Simulation summary

| formula | functional | result |
|---|---|---|
| In for Si in plane 2 (site 1, with 2 Ge and 2 Si as neighbours) at a contact of amorphous Ni0.50(Si,Ge)0.50 on Si0.5Ge0.5, sample 3 | r2SCAN (VASP, relaxed, spin orbit: False) | segregation energy relative to the bulk -0.417 eV; change in electron barrier height (ΔΦB,n) 0.0797 eV; dopant-induced volume change 7.66 Å^3 |
| S impurity with 3 titanium and 6 silicon neighbours in a cavity of the amorphous Ti₀.₅₀Si₀.₅₀ overlayer contacting the Si substrate (site 1 of wide sample 1) | a tunnelling model on r2SCAN (VASP, unrelaxed) | log10(contact resistivity in ohm-cm²) -9.35 |
| AlCl insertion into H₃Sn-PH₂ | HSE06 (PySCF) | E_bind of the complex 14.11 kJ/mol; E(TS) − E(separated reactants) for insertion 45.07 kJ/mol; energy of reaction -116.80 kJ/mol |
| Sn-on-Si defect in atomic layer 5 (site 1, next to 4 Si atoms) of the Si/amorphous Ti₀.₅₀Si₀.₅₀ junction, sample 1 | r2SCAN (VASP, relaxed) | segregation energy relative to the bulk 0.0446 eV; change in electron barrier height (ΔΦB,n) 0.00154 eV; dopant-induced volume change 7.39 Å^3 |
| As-doped a-Ti₀.₅₀(Si,Ge)0.50/Si₀.₅Ge₀.₅ contact (sample 16, dopant on Ge site 1 of the film, next to 3 Ti, 1 Ge and 1 Si) | a tunnelling model on r2SCAN (VASP, relaxed) | log10(contact resistivity in ohm-cm²) -8.63 |
| O/Pd_2ML/Pt(111) (+2.2% strain) | the mean of r2SCAN and BEEF-vdW | adsorption energy ΔE_O at θ = 1/4 ML -1.42 eV; incremental adsorption energy of O from 1/4 to 1/2 ML coverage -0.832 eV; adsorption energy of oxygen on increasing the coverage from 1/2 to 1 ML 0.328 eV; work-function change Δφ at 1/4 monolayer 0.52 eV; perpendicular O vibrational frequency at 1/4 ML 405 cm^-1; energy to exchange the top two layers with adsorbed oxygen 0.00 eV atom⁻¹ |
| B-on-Si defect in atomic layer 3 (site 1, next to 4 Si atoms) of the Si/amorphous Ti₀.₅₀Si₀.₅₀ junction, sample 23 | PET-MAD (a learned potential, unrelaxed) | segregation energy relative to the bulk -0.275 eV |
| P-on-Si defect in atomic layer 4 (site 1, next to 4 Si atoms) of the Si/amorphous Co₀.₅₀Si₀.₅₀ junction, sample 2 | HSE06 (our DFT code, unrelaxed) | segregation energy relative to the bulk -0.838 eV; change in electron barrier height (ΔΦB,n) -1.22 eV |
| oxygen chemisorbed on a one-atom-thick palladium overlayer on the (111) face of iridium at -2 percent strain | HSE06 (VASP) | adsorption energy ΔE_O at θ = 1/4 ML -0.624 eV; incremental adsorption energy of O from 1/4 to 1/2 ML coverage 0.0522 eV; adsorption energy of oxygen on increasing the coverage from 1/2 to 1 ML 1.68 eV; work-function change Δφ at 1/4 monolayer 1.08 eV |
| B hopping along Si²⁺-O-Si⁴⁺ at a Si(001)/SiO2 interface, model B (across 21: Si-O-Si 150°) at -1.2% strain | PET-MAD (a learned potential) | hop reaction energy (EFS − EIS) 0.0177 eV; migration energy 1.12 eV |
| Σ13(510) grain boundary in copper with interstitial sulfur at site 1 and the host atoms at the roomy site and the compressed site removed | LDA (SIESTA, unrelaxed, minimal basis) | specific resistance AR 0.7335 fΩ m² |
| Σ11(113) Rh grain boundary with Si segregated to interstitial site 1 | r2SCAN (our DFT code, on a learned potential's structure, grain ang: 15, mesh ang: 32, relaxed ang: 10) | segregation energy normalised per defect -0.341 eV; grain-boundary energy γGB 0.0606 J/m2 |
| C for Si in plane 1 (site 3, with 2 Y and 3 Si as neighbours) at a contact of amorphous Y0.33Si0.67 on Si, sample 2 | PET-MAD (a learned potential, unrelaxed) | segregation energy relative to the bulk -0.147 eV |
| (202̄1) grain boundary in ruthenium with carbon filling interstice 1 and sulfur replacing the host atom at the open site | PET-MAD (a learned potential) | segregation energy normalised per defect -0.657 eV; grain-boundary energy γGB -0.0542 J/m2; excess volume per unit grain boundary area 1.01 Å |
| P for Si in the film (site 9, with 4 Ti, 1 Ge and 1 Si as neighbours) at a contact of amorphous Ti0.50(Si,Ge)0.50 on Si0.5Ge0.5, sample 6 | HSE06+SOC | segregation energy relative to the bulk -1.49 eV; change in electron barrier height (ΔΦB,n) -0.0122 eV |
| oxygen on a monolayer of Os on Nb(110) | PET-MAD (a learned potential) | adsorption energy ΔE_O at θ = 1/4 ML -4.29 eV; incremental adsorption energy of O from 1/4 to 1/2 ML coverage -3.30 eV; adsorption energy of oxygen on increasing the coverage from 1/2 to 1 ML -2.62 eV; perpendicular O vibrational frequency at 1/4 ML 294 cm^-1 |
| O₂ on W(110) precovered with 3/4 ML O under +2% strain | r2SCAN (VASP) | Ea for O₂ dissociation 0.00 eV; adsorption energy of dissociatively adsorbed O₂ -7.55 eV; surface work function (WF) before interaction with the incident O₂ 5.77 eV |
| O→O hop of H across Al_Si (Al for Si⁴⁺) in a-SiO₂ (model A, strain -4.0%, site 12, θ(Si–O–Si) = 123°, 154°) | PET-MAD (a learned potential) | hop reaction energy (EFS − EIS) 0.388 eV; migration energy 0.774 eV |
| (101̄5) GB in Ru with C inserted in interstice 2 | PET-MAD (a learned potential) | segregation energy normalised per defect -1.27 eV; excess volume per unit grain boundary area 0.278 Å |
| S-doped Ru (112̄2) GB (substitutional, loose site) | PET-MAD (a learned potential) | segregation energy normalised per defect 0.221 eV; grain-boundary energy γGB 0.684 J/m2; excess volume per unit grain boundary area 0.739 Å |
| silicon contacted by amorphous Ti₀.₅₀Si₀.₅₀ (wide sample 6) with Al in place of Si at site 1 of plane 2 (4 neighboring Si atoms) | a tunnelling model on r2SCAN (VASP, relaxed) | log10(contact resistivity in ohm-cm²) -9.05 |
| O-doped Σ13(510) Cu grain boundary (interstitial positions 1 and 2 both occupied) | PET-MAD (a learned potential) | segregation energy normalised per defect -1.20 eV; grain-boundary energy γGB -0.247 J/m2; excess volume per unit grain boundary area 0.647 Å |
| O/Hf(0001) at +3% strain | the mean of r2SCAN and BEEF-vdW | adsorption energy ΔE_O at θ = 1/4 ML -6.32 eV; incremental adsorption energy of O from 1/4 to 1/2 ML coverage -6.15 eV; perpendicular O vibrational frequency at 1/4 ML 429 cm^-1; energy to exchange the top two layers with adsorbed oxygen 0.00 eV atom⁻¹ |
| a Σ7 twist (0001) grain boundary in Ru | PET-MAD (a learned potential) | excess volume per unit grain boundary area 0.130 Å |